Computed values

Calculations on the yttrium iridium aluminum germanide Y2IrAl4Ge2 in I4/mmm, #139 with PBEsol with spin–orbit coupling yield an electrical resistivity at 300 K of 25.0 μΩ-cm.
Calculations on SrCuScSe2S in Cmcm, #63 (at 300 K) with r²SCAN yield a cubic-to-harmonic force ratio in percent at classical thermal displacements of 20, a 100 × τ_4ph⁻¹/τ_total⁻¹ for heat-carrying modes of 10 and a coherence contribution to lattice thermal conductivity in percent of 6.
With HSE06 with spin–orbit coupling, we obtain for mobile holes (h⁺) in Tl2CdGeTe4 in I-42m, #121 a Seebeck coefficient (1e+18 cm⁻³ doping, 900 K) of 10 uV/K, a Seebeck coefficient (1e+19 cm⁻³ doping, 900 K) of 313 uV/K, a Seebeck coefficient (1e+20 cm⁻³ doping, 900 K) of 179 uV/K and a Seebeck coefficient (1e+21 cm⁻³ doping, 900 K) of 77 uV/K.
With r²SCAN, we obtain for the titanium niobium nitride TiNb3N4 in Pm-3m, #221 (remark: In frozen waves, with the same functional and other k-points, the mode nearest to the one at 224i cm⁻¹ lies at 199i, so that frequency is doubtful) a B_0 of 317 GPa.